Calculated properties

Crystal; Symmetry; System; Method; Remark; Result
the gas-phase dissociative electron attachment e⁻ + AlBrI2 → AlBrI⁻ + I; -; -; r2SCAN-D4//ωB97X-D3(BJ); not checked against measurements; thermodynamic threshold energy at 0 K 0.94 eV
Ge4Se3S; P-1; C on Ge's site, an ordered alloy, on the 2i site with 3 Se neighbours at a mean 2.55 Å; r2SCAN+rVV10; -; "distance between C and its nearest neighbor Se in the +2 charge state 1.86 Å; off-centre displacement of the C atom at charge +2 1.22 Å; distance between C and its nearest neighbor Se in the +1 charge state 1.91 Å; off-centre displacement of the C atom at charge +1 1.04 Å; distance between C and its nearest neighbor Se in the 0 charge state 2.01 Å; off-centre displacement of the C atom at charge 0 0.61 Å"
In(NMe2)3 adsorbed on amorphous InGaZnO4 with 6.9 OH per nm²; -; non-dissociative adsorption, θ = 0.86 nm⁻²; RPBE-D3//r2SCAN+rVV10; "not checked against measurements; one small patch, and a learned potential made the glass; counts from the monomer, though the vapour can be largely dimers; the surface is metastable, as it has a lower form"; adsorption energy (negative if bound) -2.70 eV
4H-CSi; #186; interstitial manganese; DD-RSH-CAM; "a lower state may be missing; less sure for a partly filled d or f shell; a charge may not be stable; this method missed its lab check"; "ε(0/-) − E_v 3.27 eV; E_c − ε(0/-) 0.07 eV"
a free-standing (001) film of 6 cation layers cut from tetragonal (P42/nmc) HfO2; -; indexed on a 3.6 × 3.6 × 5.2 Å cell, with 1 HF taken up on each face per 25 Å² cell; r2SCAN+rVV10; "not checked against measurements; the film left that phase as it relaxed, and what it became depends on the search; sensitive to the arrangement of H"; "average bond length d_avg in cation layer 1 counted from the side where the vacuum level is higher 2.087 Å; average bond length d_avg in cation layer 2 counted from the side where the vacuum level is higher 2.106 Å; average bond length d_avg in cation layer 3 counted from the side where the vacuum level is higher 2.109 Å; average bond length d_avg in cation layer 4 counted from the side where the vacuum level is higher 2.108 Å; average bond length d_avg in cation layer 5 counted from the side where the vacuum level is higher 2.108 Å; average bond length d_avg in cation layer 6 counted from the side where the vacuum level is higher 2.085 Å"
gas-phase dissociative electron attachment e⁻ + YCl3(NCMe) → YCl2(NCMe)⁻ (rearranged) + Cl; -; NCMe: acetonitrile; B2GP-PLYP-D3(BJ)//ωB97X-D3(BJ); not checked against measurements; thermodynamic threshold energy at 0 K 1.78 eV
fourth intermediate in the aqueous cleavage of the Si-O bond of Si(OH)3-OAl(OH)2(H2O) (a cluster model of a silicate of Al) by HF; -; "3 further explicit waters, etchant at 1 mol/L, associative path; at this point: adduct"; B3LYP-D4/C-PCM; -; "Si-O bond distance (bond to the leaving group) 1.812 Å; d(Si–F) of the new bond 1.717 Å; bond angle between the newly attached and departing groups 177 deg"
hexagonal La2O3; P-3m1; Al on La's site, in its lowest form at each charge; hybrid DFT (HSE06); "the supercell may bias an open shell's anisotropy; not checked against measurements"; "lowest principal value of the elastic dipole tensor for q = +1, E_F = E_VBM (positive = expansive) -10.5 eV; intermediate principal value of the elastic dipole tensor (positive = expansive) for charge state +1, Fermi level at the VBM -8.0 eV; P_max(q = +1, E_F = E_VBM), largest eigenvalue of the elastic dipole tensor (positive = expansion) 2.7 eV"